DFT results

At the PBE level, SrPbNd4O8 (No. 38) (+3% equibiaxial strain in (010)) shows a largest on-site spin moment of 2.897 μ_B and a mean in-plane stress (negative in compression) of 4.931 GPa.

According to PBEsol, CdHgS2 (Ima2) has a ΔE vs. R3m order of 0.128 meV/atom.

According to LDA, InGa3Al2N6 (No. 146) (remark: doubtful: it includes the strain energy of another functional's geometry) has a formation energy per atom of -1.01 eV/atom.

According to PBEsol, TiWN (P3m1) has a θD from elastic constants of 515.2 K.